| formula | case | functional | remark | result |
|---|---|---|---|---|
| amorphous In-Ga mixed oxide with a molar In-to-Ga ratio of 1:5 | Ga atom (bonded to 5 O; 2.77 Å from the defect) at an O vacancy holding one H (charge +1; as H on metal; the missing O was bonded to 1 In and 2 Ga; nearest metals Ga at 1.7 Å, In at 2.2 Å, Ga at 2.8 Å, Ga at 3.0 Å and Ga at 3.3 Å) | LAK on r2SCAN geometries | such values missed their lab check; a learned potential made the glass; includes a lasting rearrangement of the glass | C_Q(⁷¹Ga) -25.9 MHz |
| In-Ga-Zn oxide (amorphous, 2:3:1 metal atomic ratio) | Ga atom (bonded to 6 O; to 5 O without the defect; 2.48 Å from the defect) at an O vacancy holding two H (charge +2; as one H on metal and a hydroxyl; the missing O was bonded to 2 In and 2 Ga; nearest metals Ga at 1.9 Å, Ga at 2.4 Å, In at 2.5 Å, In at 3.0 Å and In at 3.4 Å) | LAK on r2SCAN geometries | such values missed their lab check; a learned potential made the glass | C_Q(⁷¹Ga) -10.2 MHz |
| amorphous Ga-Zn mixed oxide with a molar Ga-to-Zn ratio of 2:1 | Ga atom (bonded to 4 O; 3.30 Å from the defect) at an O vacancy holding one H (charge -1; as H on metal; the missing O was bonded to 2 Ga and 1 Zn; nearest metals Ga at 1.8 Å, Ga at 1.9 Å, Ga at 3.1 Å, Ga at 3.1 Å and Zn at 3.3 Å) | LAK on r2SCAN geometries | such values missed their lab check; a learned potential made the glass; metals trap two of the electrons | C_Q(⁷¹Ga) 29.7 MHz |
| In-Ga-Zn oxide (amorphous, 1:4:1 metal atomic ratio) | Ga atom (bonded to 4 O; 2.30 Å from the defect) at an O vacancy with one H 3.1 Å away (charge -1; as H on metal; the missing O was bonded to 3 Ga; the metals nearest to the vacant site are Ga at 1.6 Å, Ga at 2.3 Å, Ga at 2.6 Å, Ga at 3.0 Å and Zn at 3.2 Å) | LAK on r2SCAN geometries | such values missed their lab check; a learned potential made the glass; it may ionize in a larger cell; metals trap two of the electrons, and in HSE06 such forms are almost never as stable as charge +1; includes a lasting rearrangement of the glass | C_Q(⁷¹Ga) -14.6 MHz |
| a-Ga₂O₃ | Ga atom (bonded to 4 O; 3.20 Å from the defect) at interstitial H (charge +1; as a hydroxyl; nearest metals Ga at 2.5 Å, Ga at 2.5 Å, Ga at 2.8 Å, Ga at 2.9 Å and Ga at 3.2 Å) | LAK on r2SCAN geometries | such values missed their lab check; a learned potential made the glass; includes a lasting rearrangement of the glass | C_Q(⁷¹Ga) -13.6 MHz |
| amorphous Ga-Zn oxide (Ga:Zn = 1:1) | Ga atom (bonded to 4 O; 3.61 Å from the defect) at interstitial H (charge -1; as H on metal; nearest metals Zn at 1.7 Å, Zn at 1.7 Å, Zn at 3.2 Å, Ga at 3.3 Å and Ga at 3.3 Å) | LAK on r2SCAN geometries | such values missed their lab check; a learned potential made the glass; usually not the lowest form at this charge | C_Q(⁷¹Ga) -13.1 MHz |
| amorphous Ga-Zn mixed oxide with a molar Ga-to-Zn ratio of 5:1 | Ga atom (bonded to 5 O at 1.85 to 1.99 Å), defect-free, quenched sample 7 | HSE06 on r2SCAN geometries | such values missed their lab check; a learned potential made the glass | C_Q(⁷¹Ga) 10.4 MHz |
| amorphous In-Ga mixed oxide with a molar In-to-Ga ratio of 1:2 | Ga atom (bonded to 4 O; 3.04 Å from the defect) at interstitial H (charge -1; as H on metal; nearest metals Ga at 1.5 Å, Ga at 2.8 Å, Ga at 3.0 Å, Ga at 3.3 Å and In at 3.4 Å) | LAK on r2SCAN geometries | such values missed their lab check; a learned potential made the glass; usually not the lowest form at this charge; the sign means little, as η is near 1 | C_Q(⁷¹Ga) 20.1 MHz |
| amorphous Ga-Zn mixed oxide with a molar Ga-to-Zn ratio of 1:2 | Ga atom (bonded to 4 O; 3.93 Å from the defect) at an O vacancy holding one H (charge -1; as H on metal; the missing O was bonded to 1 Ga and 2 Zn; nearest metals Zn at 1.3 Å, Zn at 2.0 Å, Ga at 2.7 Å, Ga at 3.2 Å and Ga at 3.4 Å) | LAK on r2SCAN geometries | such values missed their lab check; a learned potential made the glass; metals trap two of the electrons, and in HSE06 such forms are almost never as stable as charge +1; the sign means little, as η is near 1 | C_Q(⁷¹Ga) -17.0 MHz |
| InGaZnO₄ (amorphous, low density, 5.24 g/cm³) | Ga atom (bonded to 5 O; 3.85 Å from the defect) at an O vacancy with one H 2.4 Å away (charge -1; as H on metal; the missing O was bonded to 1 Ga and 2 Zn; the metals nearest to the vacant site are Zn at 1.5 Å, Ga at 1.6 Å, Zn at 1.6 Å, Zn at 3.5 Å and Ga at 3.6 Å) | LAK on r2SCAN geometries | such values missed their lab check; a learned potential made the glass; metals trap two of the electrons, and in HSE06 such forms are almost never as stable as charge +1 | C_Q(⁷¹Ga) -8.5 MHz |
| In-Ga-Zn oxide (amorphous, 1:3:2 metal atomic ratio) | Ga atom (bonded to 4 O; 3.00 Å from the defect) at interstitial H (charge -1; as a hydroxyl; nearest metals Ga at 2.4 Å, Zn at 2.4 Å, In at 2.7 Å, Ga at 3.0 Å and Ga at 3.0 Å) | r2SCAN | such values missed their lab check; a learned potential made the glass; metals trap two of the electrons, and in HSE06 such forms are almost never as stable as charge +1 | C_Q(⁷¹Ga) -17.2 MHz; ηQ 0.84 |
| amorphous In-Ga oxide (In:Ga = 1:1) | Ga atom (bonded to 4 O; 2.77 Å from the defect) at an O vacancy holding one H (charge +1; as H on metal; the missing O was bonded to 1 In and 2 Ga; nearest metals Ga at 1.9 Å, In at 2.2 Å, Ga at 2.4 Å, Ga at 2.9 Å and Ga at 3.5 Å) | LAK on r2SCAN geometries | such values missed their lab check; a learned potential made the glass | C_Q(⁷¹Ga) -6.7 MHz |
| In-Ga-Zn oxide (amorphous, 3:2:1 metal atomic ratio) | Ga atom (bonded to 4 O; to 5 O without the defect; 2.28 Å from the defect) at an O vacancy (charge +2; the missing O was bonded to 1 In, 1 Ga and 2 Zn; nearest metals Ga at 2.3 Å, Zn at 2.3 Å, Zn at 2.5 Å, In at 2.6 Å and Zn at 3.1 Å) | r2SCAN | such values missed their lab check; a learned potential made the glass | C_Q(⁷¹Ga) -19.0 MHz; ηQ 0.58 |
| amorphous In-Ga mixed oxide with a molar In-to-Ga ratio of 3:1 | Ga atom (bonded to 4 O; 3.56 Å from the defect) at interstitial H (charge -1; as H on metal; nearest metals Ga at 1.6 Å, In at 2.4 Å, In at 3.1 Å, In at 3.3 Å and Ga at 3.6 Å) | HSE06 on r2SCAN geometries | such values missed their lab check; a learned potential made the glass; usually not the lowest form at this charge; includes a lasting rearrangement of the glass | C_Q(⁷¹Ga) -15.7 MHz |
| In-Ga-Zn oxide (amorphous, 1:1:2 metal atomic ratio) | Ga atom (bonded to 4 O at 1.82 to 1.88 Å), defect-free, quenched sample 7 | r2SCAN | such values missed their lab check; a learned potential made the glass | C_Q(⁷¹Ga) 18.0 MHz; ηQ 0.33 |
| amorphous In-Ga mixed oxide with a molar In-to-Ga ratio of 2:1 | Ga atom (bonded to 6 O; 3.39 Å from the defect) at interstitial H (charge -1; as H on metal; nearest metals In at 1.9 Å, In at 1.9 Å, Ga at 2.3 Å, In at 3.2 Å and Ga at 3.3 Å) | HSE06 on r2SCAN geometries | such values missed their lab check; a learned potential made the glass; usually not the lowest form at this charge; the sign means little, as η is near 1 | C_Q(⁷¹Ga) -11.1 MHz |